* amorphous form of InGaZnO4, O atom (bonded to 3 In and 1 Ga; 3.61 Å from the defect) at an O vacancy holding one H (charge +1; as H on metal; the missing O was bonded to 1 In and 3 Zn; nearest metals Zn at 1.9 Å, Zn at 2.0 Å, In at 2.0 Å, Zn at 2.8 Å and Zn at 3.3 Å): r2SCAN (remark: such values missed their lab check; a learned potential made the glass; includes a lasting rearrangement of the glass) quadrupole coupling C_Q of ¹⁷O -1.60 MHz, field-gradient asymmetry η 0.04